Cd₆Zn₄Se₂TeS₇ (Pm) by DFT (r2SCAN) => V/N 24.5 Å^3/atom
cadmium polonide (CdPo) (F4̄3m) by PBEsol+SOC => E_f -0.11 eV per atom